First-principles data

Compound; Case; Functional; Remark; Result
isolated I⁰–Cs⁰ atom pair; projectile: I, target: Cs at rest, energy: lab frame, scattering: classical, potential: repulsive part, state: lowest found; scalar-relativistic r2SCAN; not checked against measurements; "nuclear stopping cross section (at 195 eV) 664 eV Å²; nuclear stopping cross section (at 586 eV) 1200 eV Å²; nuclear stopping cross section (at 1955 eV) 2150 eV Å²; nuclear stopping cross section (at 5865 eV) 3380 eV Å²"
isolated Tc⁰–La⁰ atom pair; projectile: Tc, target: La at rest, energy: lab frame, scattering: classical, potential: repulsive part, state: lowest found; scalar-relativistic r2SCAN; not checked against measurements; "nuclear stopping cross section (at 170 eV) 413 eV Å²; nuclear stopping cross section (at 511 eV) 845 eV Å²; nuclear stopping cross section (at 1705 eV) 1620 eV Å²; nuclear stopping cross section (at 5115 eV) 2640 eV Å²"
isolated C⁰–Y⁰ atom pair; projectile: Y, target: C at rest, energy: lab frame, scattering: classical, potential: repulsive part, state: lowest found; scalar-relativistic r2SCAN; not checked against measurements; "nuclear stopping cross section (at 840 eV) 437 eV Å²; nuclear stopping cross section (at 2521 eV) 766 eV Å²; nuclear stopping cross section (at 8402 eV) 1170 eV Å²; nuclear stopping cross section (at 25206 eV) 1510 eV Å²"
isolated Al⁰–W⁰ atom pair; projectile: W, target: Al at rest, energy: lab frame, scattering: classical, potential: repulsive part, state: lowest found; scalar-relativistic r2SCAN; not checked against measurements; "nuclear stopping cross section (at 781 eV) 679 eV Å²; nuclear stopping cross section (at 2344 eV) 1230 eV Å²; nuclear stopping cross section (at 7814 eV) 2100 eV Å²; nuclear stopping cross section (at 23441 eV) 3190 eV Å²"
an isolated pair of neutral Zr and Pd atoms; lowest electronic state found, classical scattering by the repulsive part of the potential, Zr striking Pd at rest, by laboratory energy; scalar-relativistic r2SCAN; not checked against measurements; "nuclear stopping cross section (at 186 eV) 422 eV Å²; nuclear stopping cross section (at 557 eV) 838 eV Å²; nuclear stopping cross section (at 1857 eV) 1630 eV Å²; nuclear stopping cross section (at 5572 eV) 2610 eV Å²"
isolated Mn⁰–Ru⁰ atom pair; projectile: Ru, target: Mn at rest, energy: lab frame, scattering: classical, potential: repulsive part, state: lowest found; scalar-relativistic r2SCAN; not checked against measurements; "nuclear stopping cross section (at 284 eV) 464 eV Å²; nuclear stopping cross section (at 852 eV) 912 eV Å²; nuclear stopping cross section (at 2840 eV) 1760 eV Å²; nuclear stopping cross section (at 8519 eV) 2800 eV Å²"
isolated As⁰–Cs⁰ atom pair; projectile: As, target: Cs at rest, energy: lab frame, scattering: classical, potential: repulsive part, state: lowest found; scalar-relativistic r2SCAN; not checked against measurements; "nuclear stopping cross section (at 156 eV) 379 eV Å²; nuclear stopping cross section (at 469 eV) 696 eV Å²; nuclear stopping cross section (at 1564 eV) 1270 eV Å²; nuclear stopping cross section (at 4691 eV) 1980 eV Å²"
an isolated pair of neutral N and Pt atoms; lowest electronic state found, classical scattering by the repulsive part of the potential, Pt striking N at rest, by laboratory energy; scalar-relativistic r2SCAN; not checked against measurements; "nuclear stopping cross section (at 1493 eV) 503 eV Å²; nuclear stopping cross section (at 4478 eV) 951 eV Å²; nuclear stopping cross section (at 14928 eV) 1670 eV Å²; nuclear stopping cross section (at 44783 eV) 2390 eV Å²"
isolated Ba⁰–Bi⁰ atom pair; projectile: Ba, target: Bi at rest, energy: lab frame, scattering: classical, potential: repulsive part, state: lowest found; scalar-relativistic r2SCAN; not checked against measurements; "nuclear stopping cross section (at 166 eV) 536 eV Å²; nuclear stopping cross section (at 497 eV) 1010 eV Å²; nuclear stopping cross section (at 1657 eV) 1910 eV Å²; nuclear stopping cross section (at 4971 eV) 3180 eV Å²"
isolated S⁰–Pd⁰ atom pair; projectile: Pd, target: S at rest, energy: lab frame, scattering: classical, potential: repulsive part, state: lowest found; scalar-relativistic r2SCAN; not checked against measurements; "nuclear stopping cross section (at 432 eV) 560 eV Å²; nuclear stopping cross section (at 1296 eV) 1070 eV Å²; nuclear stopping cross section (at 4319 eV) 1890 eV Å²; nuclear stopping cross section (at 12958 eV) 2750 eV Å²"
isolated Rh⁰–Lu⁰ atom pair; projectile: Rh, target: Lu at rest, energy: lab frame, scattering: classical, potential: repulsive part, state: lowest found; scalar-relativistic r2SCAN; not checked against measurements; "nuclear stopping cross section (at 159 eV) 343 eV Å²; nuclear stopping cross section (at 476 eV) 699 eV Å²; nuclear stopping cross section (at 1588 eV) 1400 eV Å²; nuclear stopping cross section (at 4764 eV) 2380 eV Å²"
isolated Ne⁰–Sr⁰ atom pair; projectile: Sr, target: Ne at rest, energy: lab frame, scattering: classical, potential: repulsive part, state: lowest found; scalar-relativistic r2SCAN; not checked against measurements; "nuclear stopping cross section (at 534 eV) 512 eV Å²; nuclear stopping cross section (at 1603 eV) 873 eV Å²; nuclear stopping cross section (at 5342 eV) 1440 eV Å²; nuclear stopping cross section (at 16026 eV) 1930 eV Å²"
an isolated pair of neutral W and Os atoms; lowest electronic state found, classical scattering by the repulsive part of the potential, W striking Os at rest, by laboratory energy; scalar-relativistic r2SCAN; not checked against measurements; "nuclear stopping cross section (at 197 eV) 494 eV Å²; nuclear stopping cross section (at 590 eV) 1030 eV Å²; nuclear stopping cross section (at 1966 eV) 2110 eV Å²; nuclear stopping cross section (at 5899 eV) 3770 eV Å²"
isolated Al⁰–Au⁰ atom pair; projectile: Au, target: Al at rest, energy: lab frame, scattering: classical, potential: repulsive part, state: lowest found; scalar-relativistic r2SCAN; not checked against measurements; "nuclear stopping cross section (at 830 eV) 700 eV Å²; nuclear stopping cross section (at 2490 eV) 1300 eV Å²; nuclear stopping cross section (at 8300 eV) 2250 eV Å²; nuclear stopping cross section (at 24900 eV) 3400 eV Å²"
isolated N⁰–Mo⁰ atom pair; projectile: Mo, target: N at rest, energy: lab frame, scattering: classical, potential: repulsive part, state: lowest found; scalar-relativistic r2SCAN; not checked against measurements; "nuclear stopping cross section (at 785 eV) 425 eV Å²; nuclear stopping cross section (at 2355 eV) 795 eV Å²; nuclear stopping cross section (at 7850 eV) 1290 eV Å²; nuclear stopping cross section (at 23550 eV) 1720 eV Å²"
isolated He⁰–Os⁰ atom pair; projectile: Os, target: He at rest, energy: lab frame, scattering: classical, potential: repulsive part, state: lowest found; scalar-relativistic r2SCAN; not checked against measurements; "nuclear stopping cross section (at 4853 eV) 329 eV Å²; nuclear stopping cross section (at 14558 eV) 532 eV Å²; nuclear stopping cross section (at 48527 eV) 774 eV Å²; nuclear stopping cross section (at 145580 eV) 933 eV Å²"
isolated C⁰–P⁰ atom pair; projectile: C, target: P at rest, energy: lab frame, scattering: classical, potential: repulsive part, state: lowest found; scalar-relativistic r2SCAN; not checked against measurements; "nuclear stopping cross section (at 139 eV) 107 eV Å²; nuclear stopping cross section (at 416 eV) 160 eV Å²; nuclear stopping cross section (at 1388 eV) 219 eV Å²; nuclear stopping cross section (at 4163 eV) 242 eV Å²"
isolated Zn⁰–Ge⁰ atom pair; projectile: Ge, target: Zn at rest, energy: lab frame, scattering: classical, potential: repulsive part, state: lowest found; scalar-relativistic r2SCAN; not checked against measurements; "nuclear stopping cross section (at 211 eV) 383 eV Å²; nuclear stopping cross section (at 633 eV) 734 eV Å²; nuclear stopping cross section (at 2111 eV) 1340 eV Å²; nuclear stopping cross section (at 6333 eV) 2040 eV Å²"
isolated C⁰–Pd⁰ atom pair; projectile: Pd, target: C at rest, energy: lab frame, scattering: classical, potential: repulsive part, state: lowest found; scalar-relativistic r2SCAN; not checked against measurements; "nuclear stopping cross section (at 986 eV) 418 eV Å²; nuclear stopping cross section (at 2958 eV) 776 eV Å²; nuclear stopping cross section (at 9860 eV) 1270 eV Å²; nuclear stopping cross section (at 29581 eV) 1670 eV Å²"
an isolated pair of neutral Cl and Pd atoms; lowest electronic state found, classical scattering by the repulsive part of the potential, Cl striking Pd at rest, by laboratory energy; scalar-relativistic r2SCAN; not checked against measurements; "nuclear stopping cross section (at 133 eV) 186 eV Å²; nuclear stopping cross section (at 400 eV) 353 eV Å²; nuclear stopping cross section (at 1333 eV) 633 eV Å²; nuclear stopping cross section (at 3999 eV) 925 eV Å²"
isolated H⁰–Co⁰ atom pair; projectile: H, target: Co at rest, energy: lab frame, scattering: classical, potential: repulsive part, state: lowest found; scalar-relativistic r2SCAN; not checked against measurements; "nuclear stopping cross section (at 102 eV) 2.45 eV Å²; nuclear stopping cross section (at 305 eV) 3.48 eV Å²; nuclear stopping cross section (at 1017 eV) 4.11 eV Å²; nuclear stopping cross section (at 3051 eV) 3.61 eV Å²"
isolated Na⁰–Mo⁰ atom pair; projectile: Na, target: Mo at rest, energy: lab frame, scattering: classical, potential: repulsive part, state: lowest found; scalar-relativistic r2SCAN; not checked against measurements; "nuclear stopping cross section (at 124 eV) 134 eV Å²; nuclear stopping cross section (at 372 eV) 223 eV Å²; nuclear stopping cross section (at 1240 eV) 369 eV Å²; nuclear stopping cross section (at 3719 eV) 518 eV Å²"
isolated C⁰–Cl⁰ atom pair; projectile: Cl, target: C at rest, energy: lab frame, scattering: classical, potential: repulsive part, state: lowest found; scalar-relativistic r2SCAN; not checked against measurements; "nuclear stopping cross section (at 395 eV) 300 eV Å²; nuclear stopping cross section (at 1185 eV) 474 eV Å²; nuclear stopping cross section (at 3951 eV) 632 eV Å²; nuclear stopping cross section (at 11854 eV) 721 eV Å²"
isolated Si⁰–Rh⁰ atom pair; projectile: Si, target: Rh at rest, energy: lab frame, scattering: classical, potential: repulsive part, state: lowest found; scalar-relativistic r2SCAN; not checked against measurements; "nuclear stopping cross section (at 127 eV) 153 eV Å²; nuclear stopping cross section (at 382 eV) 289 eV Å²; nuclear stopping cross section (at 1273 eV) 486 eV Å²; nuclear stopping cross section (at 3819 eV) 701 eV Å²"
an isolated pair of neutral V and La atoms; lowest electronic state found, classical scattering by the repulsive part of the potential, La striking V at rest, by laboratory energy; scalar-relativistic r2SCAN; not checked against measurements; "nuclear stopping cross section (at 373 eV) 630 eV Å²; nuclear stopping cross section (at 1118 eV) 1200 eV Å²; nuclear stopping cross section (at 3727 eV) 2150 eV Å²; nuclear stopping cross section (at 11180 eV) 3390 eV Å²"
an isolated pair of neutral Cr and Ag atoms; lowest electronic state found, classical scattering by the repulsive part of the potential, Ag striking Cr at rest, by laboratory energy; scalar-relativistic r2SCAN; not checked against measurements; "nuclear stopping cross section (at 307 eV) 552 eV Å²; nuclear stopping cross section (at 922 eV) 1020 eV Å²; nuclear stopping cross section (at 3075 eV) 1870 eV Å²; nuclear stopping cross section (at 9224 eV) 2970 eV Å²"
isolated Zr⁰–Sn⁰ atom pair; projectile: Zr, target: Sn at rest, energy: lab frame, scattering: classical, potential: repulsive part, state: lowest found; scalar-relativistic r2SCAN; not checked against measurements; "nuclear stopping cross section (at 177 eV) 466 eV Å²; nuclear stopping cross section (at 531 eV) 869 eV Å²; nuclear stopping cross section (at 1768 eV) 1610 eV Å²; nuclear stopping cross section (at 5305 eV) 2590 eV Å²"
isolated Na⁰–Mn⁰ atom pair; projectile: Mn, target: Na at rest, energy: lab frame, scattering: classical, potential: repulsive part, state: lowest found; scalar-relativistic r2SCAN; not checked against measurements; "nuclear stopping cross section (at 339 eV) 395 eV Å²; nuclear stopping cross section (at 1017 eV) 641 eV Å²; nuclear stopping cross section (at 3390 eV) 983 eV Å²; nuclear stopping cross section (at 10169 eV) 1350 eV Å²"
isolated system of two neutral tungsten atoms; lowest electronic state found, classical scattering by the repulsive part of the potential, W striking W at rest, by laboratory energy; scalar-relativistic r2SCAN; not checked against measurements; "nuclear stopping cross section (at 200 eV) 492 eV Å²; nuclear stopping cross section (at 600 eV) 1030 eV Å²; nuclear stopping cross section (at 2000 eV) 2110 eV Å²; nuclear stopping cross section (at 6000 eV) 3780 eV Å²"
isolated Ti⁰–Cs⁰ atom pair; projectile: Ti, target: Cs at rest, energy: lab frame, scattering: classical, potential: repulsive part, state: lowest found; scalar-relativistic r2SCAN; not checked against measurements; "nuclear stopping cross section (at 136 eV) 259 eV Å²; nuclear stopping cross section (at 408 eV) 468 eV Å²; nuclear stopping cross section (at 1360 eV) 792 eV Å²; nuclear stopping cross section (at 4080 eV) 1210 eV Å²"
isolated Al⁰–Co⁰ atom pair; projectile: Co, target: Al at rest, energy: lab frame, scattering: classical, potential: repulsive part, state: lowest found; scalar-relativistic r2SCAN; not checked against measurements; "nuclear stopping cross section (at 318 eV) 386 eV Å²; nuclear stopping cross section (at 955 eV) 696 eV Å²; nuclear stopping cross section (at 3184 eV) 1110 eV Å²; nuclear stopping cross section (at 9553 eV) 1530 eV Å²"
isolated Cl⁰–Pb⁰ atom pair; projectile: Pb, target: Cl at rest, energy: lab frame, scattering: classical, potential: repulsive part, state: lowest found; scalar-relativistic r2SCAN; not checked against measurements; "nuclear stopping cross section (at 684 eV) 799 eV Å²; nuclear stopping cross section (at 2053 eV) 1460 eV Å²; nuclear stopping cross section (at 6845 eV) 2610 eV Å²; nuclear stopping cross section (at 20535 eV) 3990 eV Å²"